Calculated properties

compound, symmetry, case, theory, remark, result
C on Ga's site near the interface of Si3N4 on the polar faces of GaN, -, "5.7 Å into the GaN from interface 1, the Ga face, (0001), of GaN against Si3N4", HISS, one site in one model; shallow levels aren't counted, stable charge with the Fermi level at the VBM of GaN 1 e; stable charge with the Fermi level at the CBM of GaN 0.00 e
HfO2, Pca21, "La on Hf's site next to Y on Hf's site, charge -1, spin 1/2, about C1 symmetry, nucleus: Y with 7 O at 2.14 to 2.40 Å, part of the defect, 2.23 Å from the atom with the most spin", DFT-HSE06, this charge is never the stable one; the electron may be partly the host's own; the isotropic part lacks core polarization, principal ⁸⁹Y hyperfine value (smallest in size) 6.80 MHz; principal ⁸⁹Y hyperfine value (middle in size) 8.05 MHz; principal ⁸⁹Y hyperfine value (largest in size) 8.70 MHz
a-InGaO (In:Ga = 1:1), -, "O atom (bonded to 2 In and 1 Ga; 3.74 Å from the defect) at an O vacancy holding one H (charge -1; as H on metal; the missing O was bonded to 2 In and 1 Ga; nearest metals Ga at 1.5 Å, In at 1.8 Å, In at 2.3 Å, Ga at 3.0 Å and Ga at 3.3 Å)", LAK on r²SCAN geometries, "such values missed their lab check; a learned potential made the glass; it may ionize in a larger cell; metals trap two of the electrons, and in HSE06 such forms are almost never as stable as charge +1", quadrupole coupling C_Q of ¹⁷O 5.42 MHz
MoC, P-6m2, "Cr on Mo's site, rich limits set by the pure elements or spontaneous vacancies, ignoring other compounds", RPBE on r²SCAN geometries, not checked against measurements, "solution energy (Mo-rich, Cr from bulk Cr) 0.66 eV; solution energy (C-rich, Cr from bulk Cr) 0.30 eV"
pristine Ru(0001), -, "band of the symmetric C-H stretch of CH3 bonded to Al (one mode per cell) at the reacting site after the step AlMe2(OiPr) → AlMe(OiPr)* + Me*, A_cell = 1.0 nm²", rev-vdW-DF2, such values missed their lab check in r2SCAN+rVV10; the product may have lower forms, harmonic wavenumber 2920 cm-1
wurtzite beryllia, "P6_3mc, No. 186", "nearest-neighbor B_Be–H_i pair, lowest formation energy configuration for each q", DFT-r2SCAN, the pair may not be bound; not checked against measurements, "lowest principal value of the elastic dipole (positive if it expands the crystal) (charge +2, Fermi level at the valence band top) -0.5 eV; middle principal value of the elastic dipole (positive if it expands the crystal) (charge +2, Fermi level at the valence band top) 0.0 eV; highest principal value of the elastic dipole (positive if it expands the crystal) (charge +2, Fermi level at the valence band top) 15.1 eV"
iridium (Ir), "Fm-3m, No. 225", "cleavage through a sheet of Cd on Ir sites in the (111) plane, Γ_Cd = 3.91 nm⁻² (1 per 4 primitive 2D cells), cell charge q = 0, cleaved between atomic planes spaced by 2.22 Å", PBEsol on rescaled r²SCAN geometries, not checked against measurements, "change in the rigid work of separation per Cd atom (from the pure crystal's) -0.84 eV; peak traction (in rigid separation, estimated at r2SCAN's peak opening) 39.2 GPa; relative change in the peak traction (from the pure crystal's, estimated at r2SCAN's peak opening) -12.5 %"
SiH3CH3* → CH3* + SiH3* on C54-TiSi2(111) (Si-terminated) with 8.8 Br/nm² preadsorbed, -, lateral cell area: 1.36 nm², optB88-vdW//rev-vdW-DF2, "the same calculation in rev-vdW-DF2 missed its lab check on clean surfaces' barriers; the layer has a lower arrangement that the search missed; the surface itself rearranges; the search may have missed a lower arrangement of the layer; may include a further rebuilding of the surface; the layer is metastable; only an estimate, as no saddle converged; it binds differently on the clean surface", "energy of the transition state less that on the clean surface, both relative to the gas 1.56 eV"
saddle point for C migration into the Al-terminated (110) surface of Al3Ti, -, "C at 1.4 at./nm², between its strongest binding sites on the surface and within 2.15 Å below it", rev-vdW-DF2, -, height of C above the clean surface's top atoms -0.67 Å; distance from C to the nearest Al 1.94 Å; distance from C to the nearest Ti 1.98 Å; Bader charge of C -2.62 e
a-GaZnO (Ga:Zn = 1:1), -, "Zn atom (bonded to 5 O; 3.70 Å from the defect) at an O vacancy with one H 2.2 Å away (charge -1; as H on metal; the missing O was bonded to 1 Ga and 3 Zn; the metals nearest to the vacant site are Ga at 1.5 Å, Zn at 1.7 Å, Zn at 1.8 Å, Zn at 2.0 Å and Ga at 3.3 Å)", DFT-r2SCAN, such values missed their lab check; a learned potential made the glass; metals trap two of the electrons, quadrupole coupling C_Q of ⁶⁷Zn -18.0 MHz; field-gradient asymmetry η 0.32
amorphous In-Ga-Zn-O (In:Ga:Zn = 3:1:2), -, "O atom (bonded to 3 In and 1 Ga; 3.06 Å from the defect) at an O vacancy holding one H (charge -1; as H on metal; the missing O was bonded to 1 In and 2 Zn; nearest metals Zn at 1.8 Å, Zn at 2.0 Å, In at 2.1 Å, In at 3.3 Å and Ga at 3.4 Å)", DFT-r2SCAN, "such values missed their lab check; a learned potential made the glass; it may ionize in a larger cell; metals trap two of the electrons, and in HSE06 such forms are almost never as stable as charge +1", quadrupole coupling C_Q of ¹⁷O 2.95 MHz; field-gradient asymmetry η 0.50
antipolar orthorhombic (Pbca) HfO2 with S on 1.56% of the anion sites, -, "relaxed lattice, Hf32O63S simulation cell", r²SCAN+rVV10, -, effective coordination number of Hf 6.8; mean bond length of Hf 2.139 Å; effective coordination number of O 3.5; mean bond length of O 2.135 Å; effective coordination number of S 3.2; mean bond length of S 2.421 Å
amorphous In-Zn oxide (In:Zn = 1:2), -, "11 non-hydroxyl O atoms (those within 4 Å of the defect) at interstitial H (charge +1; as a hydroxyl; nearest metals Zn at 2.4 Å, Zn at 2.5 Å, Zn at 2.6 Å, In at 2.7 Å and Zn at 3.0 Å)", DFT-r2SCAN, "not checked against measurements; a learned potential made the glass; without the cell's charged background, about 0.2 eV higher per unit of positive charge", mean initial-state O 1s binding-energy shift (relative to the same atoms without the defect) 0.02 eV
interstitial carbon near the 4H-SiC(0001)/Al2O3 interface, -, "1.0 Å into the amorphous Al2O3 from interface 1, the Si face, (0001), of 4H-SiC against Al2O3, bonded to 1 O + 1 Si at charge +2, bonded to 1 Al + 1 H + 1 O + 1 Si at charge -2", DFT-HSE06, one site in one model; the defect moves or rebonds away from this site, "net spin moment (charge state -1) 1 μB; length of the C atom's shortest bond, to H (charge state -1) 1.103 Å; intrinsic atomic orbital (IAO) charge of the C atom (charge state -1) -0.56 e; largest Hirshfeld spin of one atom, on Si (charge state -1) 0.54 μB"
hydroxylated wurtzite ZnO(0001) (5.6 bridging OH/nm²), -, "Cl atom (in ClHOSn; bonded to Sn) of the adsorbed product of the step O-SnCl3* + H2O → O-SnCl2(OH)* + HCl (earlier: SnCl4 binds at O-H and loses Cl as HCl), surface coverage 0.92 nm⁻²", r²SCAN on r²SCAN+rVV10 geometries, "the slab has an unscreened polarization field; the product may have lower forms; less sure, as electrons probably drifted into a level that the hole pulls down", "Bader charge of Cl (with the core hole, counting its charge) 0.12 e; adsorbate's gain of Bader electrons with the core hole (which overstates the charge transfer) 0.33"
subsurface interstitial S under the Pt(111) surface, -, "2.1 S atoms/nm², most stable site up to 2.15 Å deep", rev-vdW-DF2, -, height of S above the clean surface's top atoms -0.62 Å; distance from S to the nearest Pt 2.20 Å; Bader charge of S 0.11 e
zinc-blende gallium(III) arsenide, -, Sn_As, DD-RSH-CAM, a charge may not be stable; this method missed its lab check on levels, zero phonon line (electron capture at charge 0) 1.18 eV; relaxation energy (electron capture at charge 0) 0.25 eV; mean phonon energy (electron capture at charge 0) 27 meV; lower bound on the Huang Rhys factor (electron capture at charge 0) 9.2; classical barrier to nonradiative capture (electron capture at charge 0) 0.86 eV; emission peak if radiative (electron capture at charge 0) 0.93 eV
metallic rhodium (Rh), "Fm-3m, No. 225", "solute Sn on the (111) surface, Sn dopant occupying a step-edge Rh lattice site, one dopant per 8.0 Å step length, non-reconstructed (332) vicinal slab, 12.3 Å terraces, close-packed B-step with a triangular microfacet", DFT-PBEsol, converged only to about 0.04 eV, change in the work function from the clean surface's 0.01 eV
bare α-quartz SiO2(0001) closed by siloxane bridges, -, "etch step (*O)2SiF2 + HF(g) → (*O)SiF3 + *OH (HF breaking the Si-O back bond; once the site has reacted with 2 HF), 1.44 nm² slab model", HSE06-D3(BJ)//r²SCAN+rVV10, r2SCAN+rVV10 missed its lab check on barriers, activation barrier (from the adsorbed state) 0.93 eV; transition-state energy (relative to the separated reactants) 0.70 eV; reverse barrier 0.94 eV
C diffusion along the coincidence interface of Ir(111) with Ti-terminated TiN(111), -, "matched at 16:13 surface cells, rotated by 13.9°, TiN strained by 0.8% and 0.8%", DFT-r2SCAN, "this method missed its lab check; an idealized interface; metastable, as the host can rebuild around the defect", energy of the substitutional C above the most stable state of C there 2.37 eV
freestanding (010)-oriented nonpolar Pbcn Hf0.5Zr0.5O2 thin film with a thickness of 6 cation layers, -, "4.9 x 5.7 x 5.2 Å reference cell for hkl, interleaved Hf and Zr planes, top and bottom surfaces each with 2 H2O adsorbed per 26 Å² cell", LDA on r²SCAN+rVV10 geometries, the same calculation in r2SCAN+rVV10 missed its lab check; the bare film is only metastable; it may have no barrier to the lower form; only metastable, "energy change from the bare film (per H2O taken up, negative if favorable) -1.596 eV"
Hf on Si's site near the interface of Hf0.5Zr0.5O2/SiO2 on Si(001), -, "2.5 Å into the amorphous SiO2 from interface 2, the first interface of SiO2 with Hf0.5Zr0.5O2, at a site bonded to 4 O", TASK, one site in one model; shallow levels aren't counted, stable charge across the gap of Si 0.00 e
amorphous indium tantalum oxide with In:Ta = 5:1, -, -, DFT-r2SCAN, "a learned potential made the glass; not checked against measurements; this method's gaps are too narrow, to judge by measurements on In-Ga-Zn oxides; larger cells give narrower gaps", theoretical gap with tail states 1.62 eV
ZrSiO4, I41/amd, "vacancy of Zr, net spin 1 μB at charge +1 and 0 μB at charge 0", DFT-r2SCAN, the spin is unsure; this method missed its lab check, transition level above valence band (+1/0) 0.36 eV; transition level below conduction band (+1/0) 4.87 eV
Si3Ge (space group P-4m2) in which Ti replaces 6.25% of the Ge atoms (7.5×10²⁰ cm⁻³), -, "neutral dopants arranged periodically in an ordered alloy, fixed undoped r2SCAN cell, without spin-orbit interaction", TASK on r²SCAN geometries, not checked against measurements; the conduction band edge is ill-defined, shift on doping of the lowest level into which the conduction band edge splits -0.142 eV; spectral weight of the lowest level into which the conduction band edge splits 47 %; shift on doping of the second-lowest level into which the conduction band edge splits 0.321 eV; spectral weight of the second-lowest level into which the conduction band edge splits 39 %
silicon-I, -, "nearest-neighbor Au_Si–Sb_Si pair, charge 0, spin 1, about C3v symmetry, nucleus: Si with 4 Si at 2.34 to 2.36 Å, 5.85 Å from the atom with the most spin, mean of 3 alike", DD-PBE0 on HSE06 geometries, the ground state is unsure; the isotropic part lacks core polarization, isotropic ²⁹Si hyperfine coupling a -5.86 MHz; axial ²⁹Si hyperfine coupling b (A∥ = a + 2b) -1.41 MHz
(0001)-oriented β-Si3N4 with 6.0 NH2 and 6.0 NH surface species per nm², -, "band of the rock of NH2 bonded to Si (the 2nd highest in wavenumber of 3 such; one mode per cell) at the reacting site after the step N-H* + Hf(NMe2)4 → N-Hf(NMe2)3* + HNMe2, A_cell = 1.5 nm²", DFT-PBEsol, not checked against measurements; the product may have lower forms, "infrared intensity (per cell, field normal to the surface) 0.9 km/mol"
PtF6 + N2H4 → Pt(NH2NH)F5 + HF protolysis transition state in the gas phase, -, triplet PES, ωB97X-D3(BJ), -, magnitude of the imaginary frequency 232 cm-1; total Hirshfeld charge on the first reactant's atoms -0.44 e; net spin population on the first reactant's atoms 1.16
wurtzite-phase AlN in which 4.17% of the anions are replaced by carbon and 4.17% by oxygen, -, "no applied stress, Al48C2N44O2 supercell, polarity inversion in 48 f.u. via the lowest-energy unconstrained route found", DFT (LDA), not checked against measurements, switching barrier 86.9 meV per formula unit
N on O's site with added H near the interface of amorphous Al2O3 on β-Ga2O3(-201), -, 3.3 Å from interface 1 on the β-Ga2O3 side, TASK, one site in one model; a metastable level in HSE06; the passivant doesn't stay bonded at the defect; includes a wider rearrangement of the stack; an unsure charge correction; its depth differs with its charge; the same calculation in HSE06 missed its lab check, transition level above valence band of β-Ga2O3 (+5/+4) 0.15 eV
a-InGaO (In:Ga = 1:5), -, "Ga atom (bonded to 5 O; 2.74 Å from the defect) at interstitial H (charge +1; as a hydroxyl; nearest metals Ga at 2.5 Å, In at 2.6 Å, Ga at 2.6 Å, Ga at 2.7 Å and In at 2.8 Å)", DFT-r2SCAN, "not checked against measurements; a learned potential made the glass; without the cell's charged background, about 0.2 eV higher per unit of positive charge; with the core hole its sign may differ", initial-state Ga 1s binding-energy shift (relative to its element's mean in the defect-free film) 0.27 eV; initial-state Ga 1s binding-energy shift (relative to the same atom without the defect) 0.03 eV
hydrolysis of the Si–Ge bond in the SiGe cluster model SiH2(GeH3)-GeH3 by H2O in aqueous solution, -, "in water alone, 1 additional explicit solvent water, direct route with no adduct", B3LYP-D4/C-PCM, this method missed its lab check; ωB97M-V's barriers for Ge and SiGe are far above those from measured etch rates, Gibbs energy rise at 25 °C (between the two points that set ωB97M-V's barrier) 153.5 kJ/mol